Simulation summary

transition-state theory on rev-vdW-DF2//r²SCAN+rVV10 run on bare TiN(100) surface, MoCl5 adsorbed on a full inhibitor layer of HCOOH (bound by HCOOH → CHO2* + ½ H2; 5.6 per nm²), 1.78 nm² cell, gas at 10 Pa (remark: not checked against measurements; each molecule is taken to wait as the bound ion; the adsorbed precursor is ionized, so this holds only at about one per cell; with estimated vibrations) finished: log₁₀ of the equilibrium fractional surface coverage of the undissociated molecule at 400 °C, reactions excluded = -5.5
LC-ωPBE-D3(BJ)/SMD//B3LYP-D4 with no outer waters run on the aqueous equilibrium [TaO(OH)4(H2O)]⁻ + H4SiO4 ⇌ [TaO(H3SiO4)(OH)3(H2O)]⁻ + H2O, ligand, in any protonation state: silicate (remark: not checked against measurements, and ωB97M-V/SMD's mean absolute error on binding constants is 8.1 log units) finished: log K at 25 °C = 4.9
DFT-r2SCAN run on amorphous In-Ga-Zn oxide (In:Ga:Zn = 10:1:1), In atom (bonded to 6 O; 2.64 Å from the defect) at interstitial H (charge +1; as a hydroxyl; nearest metals In at 2.6 Å, In at 2.6 Å, Ga at 2.7 Å, In at 3.1 Å and Zn at 3.2 Å) (remark: not checked against measurements; a learned potential made the glass; without the cell's charged background, about 0.2 eV higher per unit of positive charge; with the core hole its sign may differ) finished: initial-state In 1s binding energy relative to the average for indium in the defect-free film = -0.22 eV, initial-state In 1s core-level shift (CLS) from the same atom's binding energy in the pristine structure = -0.08 eV
transition-state theory on HSE06-D3(BJ)//r²SCAN+rVV10 with a ωB97M-V cluster correction run on single-silanol-terminated (101) surface of α-cristobalite SiO2 with a hydroxyl density of 4.9 nm⁻², etch step (*O)3SnF + HF(g) → (*O)2SnF2···*OH (HF adding across the Sn-O back bond; Sn in place of the reacting Si atom), 1.63 nm² cell (remark: r2SCAN+rVV10 missed its lab check on barriers) finished: log10(r/s⁻¹) for barrier crossing per vacant site from the gas at 1 Torr and 250 °C = 4.4, log10(r/s⁻¹) for barrier crossing per vacant site from the gas at 1 Torr and 600 °C = 3.6
harmonic transition-state theory on rev-vdW-DF2 run on decomposition HCHO* → HCO* + H* over Si-terminated IrSi(011), indexed with b < a < c (remark: this method missed its lab check on barriers) finished: log10(k_1/s⁻¹), forward step, T = 200 °C = 7.1, log10(k_1/s⁻¹), forward step, T = 300 °C = 8.1, log10(k_1/s⁻¹), forward step, T = 400 °C = 8.9, log10 of the reverse rate constant in s⁻¹ at 300 °C, per site at unit coverages = 8.2, log10 γ at 300 °C, γ = reaction probability per gas-surface collision = 0.0
HSE06 on r²SCAN geometries run on amorphous InGaZnO4 with a low mass density of 5.24 g cm⁻³, O atom (bonded to 1 In, 1 Ga and 1 Zn at 1.88 to 2.01 Å), defect-free, quenched sample 2 (remark: such values missed their lab check; a learned potential made the glass) finished: ¹⁷O quadrupolar coupling constant C_Q = -4.73 MHz
DFT-r2SCAN run on amorphous In-Zn oxide (In:Zn = 1:5), Zn atom (with a share of the trapped electrons; neighbours O at 1.96, 2.01 and 2.06 Å; nearest metal Zn at 2.48 Å; 3.6 Å from the defect) at interstitial H (charge -1; as a hydroxyl; nearest metals Zn at 2.4 Å, Zn at 2.5 Å, In at 2.6 Å, Zn at 2.7 Å and In at 2.9 Å) (remark: not checked against measurements; a learned potential made the glass; it may ionize in a larger cell; metals trap two of the electrons, and in HSE06 such forms are almost never as stable as charge +1; without the cell's charged background, about 0.2 eV higher per unit of positive charge; with the core hole its sign may differ) finished: initial-state Zn 1s binding energy relative to the average for zinc in the defect-free film = 0.39 eV, initial-state Zn 1s core-level shift (CLS) from the same atom's binding energy in the pristine structure = 0.25 eV
B2GP-PLYP-D3(BJ)//ωB97X-D3(BJ) run on gas-phase dissociative ionization e⁻ + BCl2(dmp) → BCl2 + dmp⁺ (rearranged) + 2 e⁻, dmp: 3-dimethylaminopropyl (remark: not checked against measurements) finished: thermochemical onset at 0 K = 10.25 eV
DFT-r2SCAN run on a-In-Zn-O (cation ratio In:Zn = 1:3), Zn atom (bonded to 4 O; 3.82 Å from the defect) at interstitial H (charge +1; as a hydroxyl; nearest metals Zn at 2.3 Å, Zn at 2.4 Å, Zn at 2.4 Å, Zn at 2.6 Å and Zn at 2.6 Å) (remark: such values missed their lab check; a learned potential made the glass; the sign means little, as η is near 1) finished: ⁶⁷Zn quadrupolar coupling constant C_Q = 17.7 MHz, quadrupolar asymmetry = 0.90
transition-state theory on HSE06-D3(BJ)//r²SCAN+rVV10 run on OH-terminated amorphous HfO2 (6.7 OH nm⁻²), reaction OH* + iPrOH → OiPr* + H2O (iPrOH = isopropanol), 1.19 nm² cell, gas at 10 Pa (remark: r2SCAN+rVV10 missed its lab check on sticking probabilities; one patch of a glass that a learned potential made) finished: log10 of the site-normalized net reaction rate in s⁻¹ at 150 °C, with competing channels neglected = 4.2, log10 of the site-normalized net reaction rate in s⁻¹ at 250 °C, with competing channels neglected = 4.3, log10 of the site-normalized net reaction rate in s⁻¹ at 350 °C, with competing channels neglected = 4.2, log10 of the site-normalized net reaction rate in s⁻¹ at 450 °C, with competing channels neglected = 4.0
PBEsol ΔSCF on r²SCAN+rVV10 geometries run on bare CoSi2(111), ending in a Si-Co-Si trilayer, surface Si atom (bonded to Co, and to F and N of the adsorbate; 0.6 Å above the adsorbate-free surface's top heavy atom) beside reacted NF3 (split into N (on Co and Si) and 3 × F (on Si)), coverage 0.91 per nm² (remark: its lab check passed, but had no case like this; other products may be lower) finished: Fermi-referenced Si 2p3/2 XPS binding energy calibrated to a single measured peak = 100.44 eV, Si 2p3/2 relative binding energy (substrate line set to zero) = 0.87 eV
RPBE//rev-vdW-DF2 run on adsorbed Pt(CH3)(CO)2 on the Si-terminated (011) facet of PtSi (axes chosen so that b < a < c) (remark: the same calculation in rev-vdW-DF2 missed its lab check) finished: formation energy ΔE_f with respect to solid platinum and gaseous CH4, H2O and H2 = 4.65 eV